Calculated properties

At the transition-state theory on r2SCAN+rVV10 level, (cyclopentadienyl)tris(dimethylamido)hafnium adsorbed on a full inhibitor layer of butylamine (bound by BuNH2 + OH* → C4H10N* + H2O; 4.2 per nm²) on amorphous HfO2 with 6.7×10¹⁴ OH/cm² (1.19 nm² cell, gas at 10 Pa) (remark: not checked against measurements; one patch of a glass that a learned potential made; with estimated vibrations) shows a log10 of the equilibrium fractional coverage by the intact molecule, ignoring reactions (250 °C) of -8.0. At the RPBE level, the asymmetric 50.1° grain boundary (2 -3 0)/(-2 8 -7) (Σ39) in fcc Rh (remark: not checked against measurements) shows a grain boundary energy of 1.42 J/m².